Relaxed structures from a DFT study of SiH3Cl adsorbed on Si-terminated tetragonal MoSi2(112) precovered with 4.0 N(CH3)2 per nm²

They can include metastable forms and reference structures, such as a clean host or a free molecule. Learned potentials proposed many of the starting structures, and made any amorphous part.

A slab (C10ClH33Mo24N5Si61), relaxed in rev-vdW-DF2 with the first 48 atoms held:
134
Lattice="12.8556 0 0 -3.222 9.6417 0 0 0 27.5" pbc="T T F"
Si 3.178 3.18 6
Si 9.606 3.18 6
Si -0.039 6.394 6
Si 6.389 6.394 6
Si 3.172 9.608 6
Si 9.6 9.608 6
Si 5.609 2.397 6.673
Si 12.036 2.397 6.673
Si 2.392 5.611 6.673
Si 8.82 5.611 6.673
Si -0.825 8.825 6.673
Si 5.603 8.825 6.673
Mo 1.581 1.583 7.321
Mo 8.009 1.583 7.321
Mo 4.793 4.797 7.321
Mo 11.22 4.797 7.321
Mo 1.576 8.011 7.321
Mo 8.004 8.011 7.321
Si 3.982 0.769 7.968
Si 10.41 0.769 7.968
Si 0.765 3.983 7.968
Si 7.193 3.983 7.968
Si 3.977 7.197 7.968
Si 10.404 7.197 7.968
Si 3.196 3.199 8.641
Si 9.624 3.199 8.641
Si -0.02 6.413 8.641
Si 6.407 6.413 8.641
Si 3.191 9.627 8.641
Si 9.619 9.627 8.641
Mo 5.597 2.385 9.289
Mo 12.024 2.385 9.289
Mo 2.38 5.599 9.289
Mo 8.808 5.599 9.289
Mo -0.836 8.813 9.289
Mo 5.591 8.813 9.289
Si 1.57 1.571 9.937
Si 7.997 1.571 9.937
Si 4.781 4.785 9.937
Si 11.209 4.785 9.937
Si 1.564 7.999 9.937
Si 7.992 7.999 9.937
Si 4 0.787 10.609
Si 10.428 0.787 10.609
Si 0.784 4.001 10.609
Si 7.212 4.001 10.609
Si 3.995 7.215 10.609
Si 10.423 7.215 10.609
Mo 3.195 3.196 11.25
Mo 9.618 3.201 11.25
Mo -0.026 6.414 11.239
Mo 9.617 9.625 11.244
Mo 6.411 6.408 11.267
Mo 3.191 9.627 11.257
Si 5.616 2.403 11.842
Si -0.801 2.399 11.862
Si 2.398 5.617 11.863
Si 8.827 5.614 11.864
Si -0.815 8.828 11.867
Si 5.606 8.834 11.87
Si 8.015 1.575 12.743
Si 1.565 1.578 12.776
Si 4.779 4.807 12.755
Si 11.205 4.79 12.756
Si 1.557 8.006 12.779
Si 7.998 8.014 12.75
Mo 10.446 0.803 13.131
Mo 0.793 4.023 13.131
Mo 3.996 7.216 13.129
Mo 10.428 7.227 13.14
Mo 4.009 0.8 13.152
Mo 7.234 4.019 13.169
Si 3.131 3.21 13.838
Si 9.596 3.165 13.831
Si -0.099 6.404 13.81
Si 6.376 6.416 13.85
Si 3.184 9.582 13.838
Si 9.556 9.608 13.829
Si 5.586 2.483 14.279
Si -0.819 2.561 14.469
Si 8.874 5.701 14.491
Si 2.287 5.817 14.479
Si 5.676 8.856 14.493
Si -0.899 9.015 14.508
N -0.741 2.417 16.201
N 8.932 5.458 16.223
N 2.163 6.009 16.217
N 5.683 8.949 16.246
H 7.702 1.04 16.298
H 1.207 3.192 16.298
H -1.887 5.967 16.31
H 3.938 7.138 16.301
N -0.915 9.084 16.252
H 4.165 0.425 16.361
H 10.214 1.559 16.388
H 6.975 4.72 16.39
H 0.253 5.13 16.408
H 7.17 7.471 16.498
H 10.074 8.126 16.491
H 3.281 3.021 16.629
H 4.857 4.909 16.737
C 0.511 2.606 16.911
H 10.591 4.346 16.941
C 7.934 4.671 16.92
C 10.23 5.39 16.88
C 0.906 5.838 16.932
C 3.005 7.006 16.862
H 2.493 7.987 16.902
C 3.38 0.039 17.027
C 8.081 0.256 16.973
C 11.141 1.667 16.964
H 8.227 3.601 16.989
H 0.368 6.804 17.011
H 0.993 1.638 17.133
C 6.434 8.037 17.089
C -1.981 8.574 17.096
H 11.507 0.65 17.206
Si 4.375 3.667 17.386
H 3.987 9.416 17.457
H 5.498 2.708 17.604
H 5.779 7.312 17.613
H 3.002 0.872 17.651
H 0.61 8.94 17.715
H -2.419 9.384 17.71
H 8.665 0.75 17.772
H -1.597 7.812 17.798
H 10.915 2.182 17.918
H 0.345 3.131 17.869
H 7.793 5.052 17.949
H 10.168 5.798 17.905
H 3.242 6.705 17.898
H 6.991 8.597 17.865
H 1.088 5.46 17.954
Cl 3.628 4.155 19.273

A slab (C10ClH33Mo24N5Si61), relaxed in rev-vdW-DF2 with the first 48 atoms held:
134
Lattice="12.8556 0 0 -3.222 9.6417 0 0 0 27.5" pbc="T T F"
Si 3.178 3.18 6
Si 9.606 3.18 6
Si -0.039 6.394 6
Si 6.389 6.394 6
Si 3.172 9.608 6
Si 9.6 9.608 6
Si 5.609 2.397 6.673
Si 12.036 2.397 6.673
Si 2.392 5.611 6.673
Si 8.82 5.611 6.673
Si -0.825 8.825 6.673
Si 5.603 8.825 6.673
Mo 1.581 1.583 7.321
Mo 8.009 1.583 7.321
Mo 4.793 4.797 7.321
Mo 11.22 4.797 7.321
Mo 1.576 8.011 7.321
Mo 8.004 8.011 7.321
Si 3.982 0.769 7.968
Si 10.41 0.769 7.968
Si 0.765 3.983 7.968
Si 7.193 3.983 7.968
Si 3.977 7.197 7.968
Si 10.404 7.197 7.968
Si 3.196 3.199 8.641
Si 9.624 3.199 8.641
Si -0.02 6.413 8.641
Si 6.407 6.413 8.641
Si 3.191 9.627 8.641
Si 9.619 9.627 8.641
Mo 5.597 2.385 9.289
Mo 12.024 2.385 9.289
Mo 2.38 5.599 9.289
Mo 8.808 5.599 9.289
Mo -0.836 8.813 9.289
Mo 5.591 8.813 9.289
Si 1.57 1.571 9.937
Si 7.997 1.571 9.937
Si 4.781 4.785 9.937
Si 11.209 4.785 9.937
Si 1.564 7.999 9.937
Si 7.992 7.999 9.937
Si 4 0.787 10.609
Si 10.428 0.787 10.609
Si 0.784 4.001 10.609
Si 7.212 4.001 10.609
Si 3.995 7.215 10.609
Si 10.423 7.215 10.609
Mo 3.197 3.198 11.249
Mo 9.624 9.623 11.248
Mo 9.617 3.201 11.252
Mo -0.025 6.412 11.258
Mo 6.412 6.406 11.257
Mo 3.191 9.627 11.252
Si 5.615 2.409 11.839
Si 12.036 2.411 11.88
Si 2.392 5.622 11.863
Si 8.831 5.615 11.87
Si -0.823 8.826 11.868
Si 5.604 8.837 11.871
Si 1.594 1.572 12.745
Si 8.026 1.569 12.737
Si 4.793 4.795 12.734
Si 8.002 7.997 12.741
Si 11.218 4.777 12.785
Si 1.567 7.994 12.773
Mo 4.013 0.8 13.135
Mo 10.443 0.788 13.118
Mo 0.804 4.011 13.138
Mo 4.003 7.213 13.122
Mo 7.235 4.022 13.165
Mo 10.428 7.22 13.156
Si 9.638 3.121 13.845
Si 3.185 3.174 13.828
Si -0.036 6.346 13.85
Si 6.379 6.364 13.84
Si 3.207 9.541 13.843
Si 9.606 9.55 13.818
Si 5.738 2.332 14.274
Si -0.495 2.233 14.49
Si 2.526 5.593 14.463
Si 8.954 5.582 14.508
Si -0.625 8.748 14.494
Si 5.858 8.719 14.482
H 2.949 1.406 16.006
H 8.374 1.25 16.075
N -0.567 2.175 16.243
N 8.808 5.522 16.243
N 2.431 5.737 16.2
N 5.796 8.89 16.222
N -0.551 8.977 16.227
H 7.652 3.769 16.308
H -1.328 4.139 16.332
H 5.214 4.834 16.302
H 3.682 7.425 16.282
H 0.125 0.199 16.521
H 1.308 3.983 16.526
H 9.845 7.317 16.497
H 6.527 6.971 16.672
H 1.991 7.775 16.688
C 8.433 0.437 16.816
C 3.016 0.632 16.78
H -0.819 6.984 16.821
C 2.796 7.021 16.791
C 11.529 3.21 16.923
H 11.262 0.438 16.957
C 12.265 0.909 16.963
C 8.118 4.494 16.99
C 1.454 4.981 16.966
H 0.469 5.48 16.988
H 10.474 2.901 17.066
H 3.454 3.247 17.053
C 9.431 6.502 17.104
H 7.407 0.242 17.196
H 4.047 0.639 17.19
C 6.148 7.866 17.186
Si 4.784 3.836 17.308
C -0.649 7.972 17.262
H 5.79 2.744 17.464
H 2.322 0.9 17.599
H 7.336 4.941 17.633
H 9.044 0.794 17.667
H 8.811 3.952 17.663
H 10.24 6.047 17.708
H 8.697 6.929 17.811
H 5.288 7.569 17.814
H -0.896 3.424 17.92
H 3.022 6.891 17.862
H 0.28 7.931 17.86
H 6.94 8.233 17.868
H -0.29 1.076 18.014
H 1.796 4.861 18.01
H -1.476 8.198 17.962
Cl 4.675 4.791 19.168

A slab (C10ClH33Mo24N5Si61), relaxed in rev-vdW-DF2 with the first 48 atoms held:
134
Lattice="12.8556 0 0 -3.222 9.6417 0 0 0 27.5" pbc="T T F"
Si 3.178 3.18 6
Si 9.606 3.18 6
Si -0.039 6.394 6
Si 6.389 6.394 6
Si 3.172 9.608 6
Si 9.6 9.608 6
Si 5.609 2.397 6.673
Si 12.036 2.397 6.673
Si 2.392 5.611 6.673
Si 8.82 5.611 6.673
Si -0.825 8.825 6.673
Si 5.603 8.825 6.673
Mo 1.581 1.583 7.321
Mo 8.009 1.583 7.321
Mo 4.793 4.797 7.321
Mo 11.22 4.797 7.321
Mo 1.576 8.011 7.321
Mo 8.004 8.011 7.321
Si 3.982 0.769 7.968
Si 10.41 0.769 7.968
Si 0.765 3.983 7.968
Si 7.193 3.983 7.968
Si 3.977 7.197 7.968
Si 10.404 7.197 7.968
Si 3.196 3.199 8.641
Si 9.624 3.199 8.641
Si -0.02 6.413 8.641
Si 6.407 6.413 8.641
Si 3.191 9.627 8.641
Si 9.619 9.627 8.641
Mo 5.597 2.385 9.289
Mo 12.024 2.385 9.289
Mo 2.38 5.599 9.289
Mo 8.808 5.599 9.289
Mo -0.836 8.813 9.289
Mo 5.591 8.813 9.289
Si 1.57 1.571 9.937
Si 7.997 1.571 9.937
Si 4.781 4.785 9.937
Si 11.209 4.785 9.937
Si 1.564 7.999 9.937
Si 7.992 7.999 9.937
Si 4 0.787 10.609
Si 10.428 0.787 10.609
Si 0.784 4.001 10.609
Si 7.212 4.001 10.609
Si 3.995 7.215 10.609
Si 10.423 7.215 10.609
Mo 9.624 3.193 11.249
Mo 6.401 6.412 11.238
Mo 3.192 9.624 11.247
Mo 3.198 3.198 11.252
Mo -0.019 6.413 11.258
Mo 9.615 9.629 11.264
Si 5.618 8.831 11.841
Si 5.62 2.393 11.864
Si 12.036 2.41 11.872
Si 2.39 5.617 11.862
Si 8.834 5.619 11.861
Si -0.822 8.832 11.877
Si 4.786 4.791 12.735
Si 1.575 8.003 12.748
Si 1.589 1.577 12.761
Si 7.987 1.586 12.752
Si 11.21 4.783 12.796
Si 8.004 8.005 12.757
Mo 4.017 0.795 13.134
Mo 0.806 4.014 13.149
Mo 7.222 4.025 13.12
Mo 4.007 7.222 13.145
Mo 10.422 7.215 13.135
Mo 10.44 0.805 13.158
Si 3.186 3.147 13.834
Si 9.576 3.172 13.833
Si -0.043 6.371 13.836
Si 6.37 6.383 13.808
Si 3.127 9.604 13.847
Si 9.633 9.589 13.849
Si 5.601 8.902 14.288
Si -0.683 2.396 14.492
Si 5.63 2.55 14.466
Si 2.536 5.577 14.484
Si 8.79 5.726 14.481
Si -0.647 8.749 14.507
N 5.79 2.372 16.2
N 11.941 2.45 16.231
H 7.869 2.753 16.177
N 2.655 5.522 16.22
N 8.632 5.861 16.214
H -0.702 4.551 16.276
H 3.853 7.248 16.319
N -0.66 8.777 16.262
H 1.438 0.925 16.361
H 1.563 3.729 16.437
H 6.776 4.86 16.376
H 10.39 7.003 16.352
H 11.486 0.403 16.474
H 3.8 1.781 16.515
H 0.608 7.105 16.484
H 7.418 1.121 16.75
C 7.122 2.192 16.759
C -1.194 3.745 16.841
C 11.267 1.376 16.939
H 10.163 1.51 16.935
H 10.571 3.954 16.851
C 1.801 0.115 17.014
H 5.009 0.549 16.965
C 4.793 1.639 16.957
C 2.135 4.446 17.044
C 7.44 5.511 16.961
C 3.486 6.443 16.973
C 9.537 6.7 16.974
C 0.046 7.826 17.097
H 6.866 6.424 17.229
H 9.024 7.62 17.324
H 4.361 5.92 17.408
H 5.783 8.744 17.438
H 2.962 3.904 17.543
H -2.304 9.297 17.502
H 2.417 0.569 17.812
H 7.152 2.538 17.807
H 1.47 4.842 17.836
H 2.917 6.898 17.807
H -0.647 7.261 17.753
H 0.773 8.343 17.756
H -0.829 3.769 17.885
H 7.702 4.992 17.902
H 9.912 6.169 17.871
H 11.603 1.348 17.992
H 4.773 1.992 18.005
Si 6.054 8.59 18.896
H 7.517 8.566 19.159
H 5.408 7.362 19.429
Cl 8.474 0.583 19.887

A slab (C10ClH33Mo24N5Si61), relaxed in rev-vdW-DF2 with the first 48 atoms held:
134
Lattice="12.8556 0 0 -3.222 9.6417 0 0 0 27.5" pbc="T T F"
Si 3.178 3.18 6
Si 9.606 3.18 6
Si -0.039 6.394 6
Si 6.389 6.394 6
Si 3.172 9.608 6
Si 9.6 9.608 6
Si 5.609 2.397 6.673
Si 12.036 2.397 6.673
Si 2.392 5.611 6.673
Si 8.82 5.611 6.673
Si -0.825 8.825 6.673
Si 5.603 8.825 6.673
Mo 1.581 1.583 7.321
Mo 8.009 1.583 7.321
Mo 4.793 4.797 7.321
Mo 11.22 4.797 7.321
Mo 1.576 8.011 7.321
Mo 8.004 8.011 7.321
Si 3.982 0.769 7.968
Si 10.41 0.769 7.968
Si 0.765 3.983 7.968
Si 7.193 3.983 7.968
Si 3.977 7.197 7.968
Si 10.404 7.197 7.968
Si 3.196 3.199 8.641
Si 9.624 3.199 8.641
Si -0.02 6.413 8.641
Si 6.407 6.413 8.641
Si 3.191 9.627 8.641
Si 9.619 9.627 8.641
Mo 5.597 2.385 9.289
Mo 12.024 2.385 9.289
Mo 2.38 5.599 9.289
Mo 8.808 5.599 9.289
Mo -0.836 8.813 9.289
Mo 5.591 8.813 9.289
Si 1.57 1.571 9.937
Si 7.997 1.571 9.937
Si 4.781 4.785 9.937
Si 11.209 4.785 9.937
Si 1.564 7.999 9.937
Si 7.992 7.999 9.937
Si 4 0.787 10.609
Si 10.428 0.787 10.609
Si 0.784 4.001 10.609
Si 7.212 4.001 10.609
Si 3.995 7.215 10.609
Si 10.423 7.215 10.609
Mo 9.618 3.201 11.249
Mo -0.026 6.413 11.239
Mo 9.617 9.626 11.243
Mo 3.195 3.196 11.252
Mo 6.411 6.408 11.267
Mo 3.191 9.627 11.256
Si 5.615 2.404 11.84
Si -0.802 2.4 11.862
Si 2.397 5.617 11.864
Si 8.828 5.614 11.864
Si -0.816 8.828 11.866
Si 5.606 8.835 11.87
Si 8.015 1.576 12.742
Si 7.997 8.014 12.748
Si 1.565 1.578 12.776
Si 4.779 4.808 12.756
Si 11.204 4.788 12.759
Si 1.557 8.007 12.777
Mo 10.446 0.804 13.131
Mo 0.793 4.023 13.134
Mo 3.996 7.216 13.129
Mo 10.428 7.228 13.139
Mo 4.009 0.8 13.151
Mo 7.234 4.019 13.168
Si 3.131 3.211 13.842
Si 9.596 3.164 13.831
Si -0.101 6.405 13.809
Si 6.376 6.415 13.85
Si 3.185 9.581 13.838
Si 9.555 9.607 13.826
Si 5.59 2.479 14.277
Si -0.812 2.55 14.473
Si 8.875 5.699 14.489
Si 2.281 5.825 14.479
Si 5.68 8.853 14.493
Si -0.904 9.02 14.506
N -0.75 2.403 16.204
N 8.935 5.462 16.222
N 2.156 6.035 16.214
N 5.68 8.944 16.247
N -0.929 9.097 16.25
H 7.721 1.05 16.293
H 1.186 3.2 16.326
H -1.887 5.987 16.308
H 3.927 7.173 16.289
H 4.147 0.447 16.363
H 10.22 1.508 16.358
H 6.982 4.717 16.392
H 0.249 5.155 16.411
H 7.152 7.452 16.503
H 10.06 8.138 16.482
H 4.854 4.923 16.572
H 3.229 3.076 16.71
C 2.99 7.046 16.846
C 0.476 2.635 16.942
H 10.604 4.359 16.929
C 7.942 4.668 16.919
C 10.235 5.4 16.875
C 0.903 5.863 16.934
H 2.474 8.025 16.866
C 3.359 0.062 17.027
C 8.084 0.259 16.97
C 11.12 1.666 16.964
H 8.239 3.599 16.981
H 0.365 6.828 17.016
C 6.422 8.027 17.093
C -2 8.592 17.089
H 0.957 1.683 17.226
H 11.501 0.671 17.267
Si 4.405 3.727 17.323
H 3.979 9.43 17.445
H 5.518 2.744 17.482
H 2.975 0.898 17.642
H 5.76 7.31 17.619
H 0.588 8.969 17.723
H -2.444 9.404 17.695
H 8.668 0.743 17.775
H -1.62 7.834 17.799
H 10.844 2.217 17.884
H 0.278 3.201 17.871
H 10.172 5.801 17.903
H 3.224 6.763 17.888
H 6.985 8.583 17.867
H 7.803 5.043 17.951
H 1.089 5.484 17.955
Cl 3.857 4.321 19.248

A slab (C10ClH33Mo24N5Si61), relaxed in rev-vdW-DF2 with the first 48 atoms held:
134
Lattice="12.8556 0 0 -3.222 9.6417 0 0 0 27.5" pbc="T T F"
Si 3.178 3.18 6
Si 9.606 3.18 6
Si -0.039 6.394 6
Si 6.389 6.394 6
Si 3.172 9.608 6
Si 9.6 9.608 6
Si 5.609 2.397 6.673
Si 12.036 2.397 6.673
Si 2.392 5.611 6.673
Si 8.82 5.611 6.673
Si -0.825 8.825 6.673
Si 5.603 8.825 6.673
Mo 1.581 1.583 7.321
Mo 8.009 1.583 7.321
Mo 4.793 4.797 7.321
Mo 11.22 4.797 7.321
Mo 1.576 8.011 7.321
Mo 8.004 8.011 7.321
Si 3.982 0.769 7.968
Si 10.41 0.769 7.968
Si 0.765 3.983 7.968
Si 7.193 3.983 7.968
Si 3.977 7.197 7.968
Si 10.404 7.197 7.968
Si 3.196 3.199 8.641
Si 9.624 3.199 8.641
Si -0.02 6.413 8.641
Si 6.407 6.413 8.641
Si 3.191 9.627 8.641
Si 9.619 9.627 8.641
Mo 5.597 2.385 9.289
Mo 12.024 2.385 9.289
Mo 2.38 5.599 9.289
Mo 8.808 5.599 9.289
Mo -0.836 8.813 9.289
Mo 5.591 8.813 9.289
Si 1.57 1.571 9.937
Si 7.997 1.571 9.937
Si 4.781 4.785 9.937
Si 11.209 4.785 9.937
Si 1.564 7.999 9.937
Si 7.992 7.999 9.937
Si 4 0.787 10.609
Si 10.428 0.787 10.609
Si 0.784 4.001 10.609
Si 7.212 4.001 10.609
Si 3.995 7.215 10.609
Si 10.423 7.215 10.609
Mo 3.189 3.199 11.237
Mo -0.019 6.41 11.248
Mo 3.191 9.62 11.249
Mo 9.625 3.2 11.258
Mo 6.403 6.415 11.264
Mo 9.621 9.625 11.252
Si 2.405 5.618 11.841
Si 5.623 2.404 11.863
Si 12.034 2.403 11.863
Si 8.821 5.618 11.878
Si -0.813 8.822 11.863
Si 5.602 8.838 11.87
Si 1.574 1.576 12.733
Si 11.22 4.789 12.747
Si 7.998 1.569 12.798
Si 4.792 4.791 12.754
Si 1.556 8.014 12.752
Si 8.01 8.003 12.763
Mo 4.011 0.812 13.121
Mo 10.451 0.799 13.146
Mo 0.795 4.007 13.146
Mo 7.21 4.001 13.136
Mo 10.44 7.223 13.135
Mo 4.008 7.233 13.159
Si 3.156 3.168 13.805
Si 9.602 3.156 13.836
Si -0.08 6.388 13.847
Si 6.421 6.374 13.849
Si 3.143 9.602 13.836
Si 9.611 9.572 13.832
Si 2.404 5.673 14.288
Si -0.666 2.349 14.485
Si 5.568 2.529 14.489
Si 8.998 5.53 14.508
Si 5.743 8.825 14.487
Si -0.793 8.968 14.463
N -0.547 2.285 16.221
N 5.385 2.68 16.215
N -0.633 8.784 16.201
N 5.522 8.883 16.228
H 1.423 9.273 16.205
H 9.015 1.336 16.277
H 0.547 4.076 16.334
N 8.976 5.553 16.263
H 11.286 0.45 16.431
H 3.514 1.7 16.357
H 7.128 3.844 16.369
H 7.871 7.355 16.358
H 10.215 3.859 16.489
H 5.01 6.848 16.469
H -2.598 8.112 16.499
H 1.056 7.601 16.703
C 8.499 0.543 16.84
H 7.414 0.783 16.846
C 0.702 8.656 16.76
H -1.347 6.914 16.921
C 4.812 7.827 16.929
C -1.601 7.996 16.94
H 3.714 7.991 16.908
C 11.848 1.175 17.037
C 4.186 2.33 16.957
C 0.235 3.243 16.981
C 6.28 3.52 16.987
C 8.222 6.541 17.012
C 9.667 4.593 17.1
H 3.634 3.244 17.255
H 1.141 2.769 17.407
H 5.751 4.424 17.354
H 2.497 5.571 17.393
H -0.148 0.656 17.505
H 7.332 6.091 17.495
H -0.359 3.651 17.821
H 8.966 4.043 17.759
H 10.404 5.1 17.756
H 8.839 6.988 17.814
H 0.709 8.967 17.82
H 8.86 0.554 17.884
H 11.19 1.533 17.852
H 4.442 1.785 17.884
H 6.664 2.981 17.875
H 5.132 7.793 17.988
H -1.636 8.323 17.996
Si 2.051 5.878 18.783
H 0.568 5.887 18.876
H 2.613 7.175 19.244
Cl 2.769 4.385 20.03

A slab (C10H30Mo24N5Si60), relaxed in rev-vdW-DF2 with the first 48 atoms held:
129
Lattice="12.8556 0 0 -3.222 9.6417 0 0 0 27.5" pbc="T T F"
Si 3.178 3.18 6
Si 9.606 3.18 6
Si -0.039 6.394 6
Si 6.389 6.394 6
Si 3.172 9.608 6
Si 9.6 9.608 6
Si 5.609 2.397 6.673
Si 12.036 2.397 6.673
Si 2.392 5.611 6.673
Si 8.82 5.611 6.673
Si -0.825 8.825 6.673
Si 5.603 8.825 6.673
Mo 1.581 1.583 7.321
Mo 8.009 1.583 7.321
Mo 4.793 4.797 7.321
Mo 11.22 4.797 7.321
Mo 1.576 8.011 7.321
Mo 8.004 8.011 7.321
Si 3.982 0.769 7.968
Si 10.41 0.769 7.968
Si 0.765 3.983 7.968
Si 7.193 3.983 7.968
Si 3.977 7.197 7.968
Si 10.404 7.197 7.968
Si 3.196 3.199 8.641
Si 9.624 3.199 8.641
Si -0.02 6.413 8.641
Si 6.407 6.413 8.641
Si 3.191 9.627 8.641
Si 9.619 9.627 8.641
Mo 5.597 2.385 9.289
Mo 12.024 2.385 9.289
Mo 2.38 5.599 9.289
Mo 8.808 5.599 9.289
Mo -0.836 8.813 9.289
Mo 5.591 8.813 9.289
Si 1.57 1.571 9.937
Si 7.997 1.571 9.937
Si 4.781 4.785 9.937
Si 11.209 4.785 9.937
Si 1.564 7.999 9.937
Si 7.992 7.999 9.937
Si 4 0.787 10.609
Si 10.428 0.787 10.609
Si 0.784 4.001 10.609
Si 7.212 4.001 10.609
Si 3.995 7.215 10.609
Si 10.423 7.215 10.609
Mo 3.19 3.198 11.237
Mo -0.019 6.41 11.247
Mo 3.191 9.62 11.248
Mo 9.626 3.199 11.258
Mo 6.403 6.416 11.264
Mo 9.62 9.626 11.254
Si 2.406 5.617 11.84
Si 5.623 2.404 11.863
Si 12.034 2.402 11.863
Si 8.822 5.619 11.876
Si -0.813 8.821 11.865
Si 5.602 8.839 11.873
Si 1.574 1.576 12.735
Si 11.219 4.788 12.747
Si 1.555 8.015 12.75
Si 7.998 1.569 12.799
Si 4.792 4.791 12.754
Si 8.011 8.005 12.763
Mo 4.012 0.81 13.122
Mo 0.796 4.008 13.143
Mo 7.21 4.002 13.135
Mo 10.44 7.222 13.134
Mo 10.45 0.8 13.153
Mo 4.006 7.232 13.156
Si 3.157 3.169 13.806
Si 9.601 3.156 13.837
Si -0.082 6.389 13.844
Si 6.421 6.375 13.847
Si 3.144 9.601 13.833
Si 9.611 9.574 13.836
Si 2.392 5.686 14.285
Si -0.668 2.364 14.487
Si 5.571 2.53 14.487
Si 9.003 5.53 14.505
Si 5.74 8.813 14.494
Si -0.799 8.972 14.468
N -0.552 2.321 16.223
N 5.404 2.672 16.215
N -0.645 8.792 16.204
N 5.499 8.851 16.235
H 1.442 9.113 16.183
H 8.897 1.314 16.284
H 0.663 4.037 16.321
N 8.989 5.555 16.26
H 11.184 0.546 16.443
H 3.557 1.653 16.369
H 7.136 3.852 16.356
H 7.88 7.352 16.363
H 10.239 3.87 16.479
H 5.083 6.794 16.471
H -2.656 8.28 16.521
C 8.419 0.497 16.847
H 0.947 7.493 16.755
C 0.68 8.573 16.764
H 7.325 0.69 16.855
C 4.844 7.76 16.938
H 3.738 7.87 16.932
C 4.232 2.273 16.974
C 0.273 3.248 16.98
C 6.309 3.498 16.987
C 8.235 6.538 17.013
H -1.497 7.004 16.977
C -1.669 8.101 16.964
C 11.748 1.266 17.053
C 9.682 4.593 17.093
H 3.671 3.166 17.318
H 1.13 2.724 17.445
H 5.781 4.384 17.397
H 7.349 6.084 17.5
H 12.555 0.723 17.582
H 8.982 4.032 17.744
H 11.067 1.683 17.82
H 6.726 2.936 17.846
H -0.312 3.724 17.79
H 10.412 5.1 17.757
H 8.854 6.985 17.814
H 0.72 8.923 17.811
H 8.782 0.526 17.891
H 4.524 1.696 17.872
H 5.18 7.735 17.991
H -1.678 8.461 18.01
